According to SOGGA, Nb5SiAs2 (C2/c, #15) has a DOS within ~0.4 eV of E_F of 0.559 states/eV per atom. According to hybrid DFT (HSE06), Au substituting for Ge (6-fold site) in CaGe2O5 (Pbam) (1 in 8) has a calculated largest E_g near the Fermi energy of 1.728 eV, a calculated highest occupied to lowest unoccupied eigenvalue gap of 1.728 eV, a cell spin magnetic moment of 1 μB and a largest atomic spin magnetic moment of 0.365 μB. According to rVV10, As substituting for S (site 2 of 2) in TiSn4S2Se8 (P3m1) (1 in 6) has an energy of substitution of 1.48 eV. At the hybrid DFT (HSE06) level, lutetium on the scandium site (6-fold site) in Sc5InAl2 (I4/mcm, #140) (1 in 20) shows an energy of substitution of 0.23 eV. According to DFT (PBEsol), a neutral silver-on-lanthanum antisite defect in MgLaAgSi2 (I-4m2, #119) (25-atom cell, from the pure elements) has a formation energy E_f of 3.59 eV. According to HSEsol, a SrAu3Sn3(001) slab (Pmmn, #59) (9.5 Å film) has a calculated electronic band gap of 0.00 eV. According to DFT (PBEsol), a SrPdSi3(100) slab (I4mm, #107) (4.3 Å film) has a DOS within ~0.2 eV of E_F of 0.542 states/eV per atom. At the DFT (PBEsol) level, Ta substituting for Nb (site 1 of 2) in TiNb3Mo4 (Pmmm) (1 in 12) shows an energy of substitution of -0.09 eV. At the HISS level, neutral hydrogen in an interstitial position in Ti3IrO (I4/mcm, #140) (30-atom cell) shows a DOS within ~0.4 eV of E_F of 0.476 states/eV per atom. At the hybrid DFT (HSE06) level, niobium on the titanium site in TiPd2Zn (I4/mmm, #139) (1 in 8) (remark: doubtful: it includes the strain energy of another functional's geometry) shows an energy of substitution of 1.41 eV. According to HISS+SOC, a sheet of MgSn2O3 (Pmm2) (1 layer) has a calculated direct band gap of 3.727 eV. At the hybrid DFT (HSE06) level, a neutral native strontium interstitial in SrPtTeO6 (P312, #149) (27-atom cell) shows a maximum host-atom displacement Δr_max of 0.825 Å. At the DFT (r2SCAN) level, a neutral copper vacancy in CoCuSnBi (P3m1, #156) (36-atom cell) shows a mean outward NN displacement Δr around the defect of -0.036 Å and a maximum host-atom displacement Δr_max of 0.111 Å. At the PET-OMat-S (machine-learned potential) level, Al substituting for Ge (5-fold site) in LaCuNiGe2 (Cmme) (1 in 12) shows an energy of substitution of 0.66 eV. At the PET-OMat-S (machine-learned potential) level, Ag substituting for Hg in CuHgF5 (C2/m) (1 in 4) shows an energy of substitution of 0.54 eV. According to hybrid DFT (HSE06), a Zr5C4N(010) slab (Immm, #71) (9.3 Å film) has a WF of 3.44 eV. At the HISS level, a CaAgGe2(010) slab (P21/m, #11) (6.4 Å film) (remark: doubtful) shows a WF of 3.61 eV. At the rev-vdW-DF2 level, a neutral native sulfur interstitial in Hf3ZrS6Se2 (Pm, #6) (24-atom cell) shows a calculated largest E_g near the Fermi energy of 0.722 eV and a calculated highest occupied to lowest unoccupied eigenvalue gap of 0.722 eV. According to hybrid DFT (HSE06), HfScNi2Al10 (I4/mmm, #139) (remark: doubtful: it includes the strain energy of another functional's geometry) has a formation energy referenced to the P4/mmm phases of HfNiAl5 and ScNiAl5 of -0.705 meV atom⁻¹. According to DFT (r2SCAN), Mg2Zn3SSe4 (Cm, #8) has a cell volume per atom of 23.4 A^3/atom. According to mBEEF, a neutral Te vacancy (6-fold site) in a sheet of ScTe3 (32-atom cell, Sc-rich) (remark: doubtful: it includes the strain energy of another functional's geometry) has a formation energy E_f of -0.70 eV. According to DFT (PBEsol), a CoNiAs(10-10) slab (P-62m, #189) (20.8 Å film) has a calculated electronic band gap of 0.00 eV. According to hybrid DFT (HSE06), rhenium on the titanium site in L12 TiRh3 (1 in 8) has a DOS within ~0.4 eV of E_F of 0.460 states/eV per atom. According to HSE12s, a (100) film of TiAu (about 14 Å thick, with Ag for the outermost Au) has a calculated electronic band gap of 0.00 eV. According to DFT (r2SCAN), BaInGa2Ge (C2, #5) has a DOS within ~0.4 eV of E_F of 0.311 states/eV per atom. At the N12-SX level, the (110) surface of Fr2KAlCl6 (Fm-3m) (11.2 Å film) shows an electron affinity χ of 1.92 eV. According to r2SCAN+SOC, a neutral gallium vacancy (site 3 of 4) in La2NiGa10 (I4/mmm, #139) (26-atom cell) has a DOS within ~0.4 eV of E_F of 0.289 states/eV per atom. At the SevenNet-l3i5 (machine-learned potential) level, WCo2Pt (I-4m2) shows an incompressibility of 275 GPa. At the rSCAN level, a neutral aluminum vacancy (next to 1 As and 3 P) in Ga2AlP2As (P3m1, #156) (36-atom cell, from the pure elements) (remark: doubtful: it includes the strain energy of another functional's geometry) shows a formation energy E_f of 5.10 eV. At the hybrid DFT (HSE06) level, iron on the silicon site in CdSiP2 (I-42d, #122) (1 in 8) shows a lattice constant a of 5.676 Å, a unit cell dimension c of 10.47 Å, a ⟨d⟩ from the doped site to its 4 NNs of 2.167 Å and a ΔV/V (per-atom volumes) of -0.735 %. At the rVV10 level, Mn3PtS8 (R-3m, #166) shows a C44 of 5.81 GPa, a largest atomic spin magnetic moment of 2.875 μB and a Poisson's ratio (Voigt–Reuss–Hill average) of 0.294. At the DFT (r2SCAN) level, a Mg3IrGa3Ge2(10-10) slab (P-62m, #189) (11.8 Å film) (remark: doubtful) shows a DOS within ~0.2 eV of E_F of 0.325 states/eV per atom.